Simulation summary

We ran r²SCAN on an O atom (bonded to 3 Ga; 3.60 Å from the defect) at an O vacancy holding one H (charge +1; as H on metal; the missing O was bonded to 3 Ga; nearest metals Ga at 1.9 Å, Ga at 2.1 Å, Ga at 2.1 Å, Ga at 3.0 Å and Ga at 3.2 Å) in amorphous Ga2O3 (remark: not checked against measurements; a learned potential made the glass; without the cell's charged background, about 0.2 eV higher per unit of positive charge; with the core hole its sign may differ) and found that its O 1s binding energy shift without final-state effects, relative to the O average in the defect-free film is -0.43 eV and its initial-state O 1s core-level binding energy shift relative to the same atom in the defect-free structure is -0.02 eV.